180° DW on (100) in o-ZrO2 (Pca21), with the tetragonal pattern kept and the polar layers shifted by half a cell, strained across the polar axis by -1.5% along a and 0% along b / r2SCAN+rVV10 / d_mean(Zr) inside a domain 2.153 angstrom / average bond length of Zr at the domain wall 2.201 angstrom